First-principles data

compound, space group, system, functional, remark, substitution energy [eV]
AlAs, -, "point defect Be_Al, 1 in 27", PBE, -, 1.34
demicheleite-(I) (BiSI), Pnma, "point defect Cl_I, 1 in 8", rev-vdW-DF2, -, -0.39
B2 RuAl, Pm-3m, "Au substituting for Ru, 1 in 16", PET-OMat-S (machine-learned potential), -, -0.37
CrB-type NbB, -, "point defect N_B, 1 in 14", PBEsol, -, 1.66
GaAlO3, R-3, "Pb substituting for Al, 1 in 8", PET-OMat-S (machine-learned potential), -, 7.73
Hg3Zn3S4Se2, P3m1, "P substituting for Se (next to 4 Hg), 1 in 6", PET-MAD-S 1.6 (machine-learned potential), -, 0.97
thortveitite-type Y2Si2O7, -, "point defect Al_Si, 1 in 6", PBE, doubtful: it includes the strain energy of another functional's geometry, 2.41
FeSi-type CoSi, -, "point defect Ge_Si, 1 in 16", PET-MAD-S 1.6 (machine-learned potential), -, 1.07
CoNiSi4, P4/mmm, "point defect Fe_Co, 1 in 4", LDA, doubtful: it includes the strain energy of another functional's geometry, 0.29
InGa2P2As, I-4m2, "Te substituting for As, 1 in 5", PBE, -, 0.90
Al2NP, R3m, "point defect Ge_Al (4-fold site), 1 in 14", PET-OMAD-S (machine-learned potential), doubtful: it includes the strain energy of another functional's geometry, 1.13
Hf2Nb3WN6, P3m1, "point defect Zr_W, 1 in 4", PBE, -, -4.44
NiAl, R-3m, "point defect Zn_Al, 1 in 16", PBEsol, doubtful, 0.48
Cd3ZnS2Te2, Cmm2, "Ga substituting for Zn, 1 in 4", r²SCAN, -, 1.19
Li9Al4, P-1, "point defect Si_Al (site 2 of 2), 1 in 8", PBEsol, doubtful: it includes the strain energy of another functional's geometry, -0.39
Ge2SbGaTe5, P3m1, "point defect Si_Sb, 1 in 4", r²SCAN, doubtful: it includes the strain energy of another functional's geometry, 0.59
Na2LiGaAs2, Cmce, "Si substituting for As (site 1 of 2), 1 in 8", BLYP+D3, doubtful: it includes the strain energy of another functional's geometry, 2.07
hexagonal diamond (C), -, "point defect P_C, 1 in 48", PBE+D3, doubtful: it includes the strain energy of another functional's geometry, 6.03
anatase-type SnO2, I41/amd, "Pd substituting for Sn, 1 in 10", PBEsol, doubtful: it includes the strain energy of another functional's geometry, 4.78
ZnGaPS, R3m, "point defect N_S, 1 in 7", PBEsol, -, 2.32
Ge3C, P-4m2, "Al substituting for C, 1 in 8", PBEsol, -, -0.66
Ga8As7Sb, Cm, "In substituting for Ga (site 4 of 8), 1 in 24", PBEsol, -, 0.26
In2SeS, -, "Cl substituting for Se in a sheet, 1 in 9", PBEsol, doubtful: it includes the strain energy of another functional's geometry, 0.42
CoNiGeSi3, R3m, "point defect Al_Ni, 1 in 4", r²SCAN, doubtful: it includes the strain energy of another functional's geometry, 3.01